According to r2SCAN meta-GGA, NbPd2 (space group Immm, orthorhombic) has a mean phonon frequency (Nb) of 163 cm-1 and a mean phonon frequency (Pd) of 146 cm-1.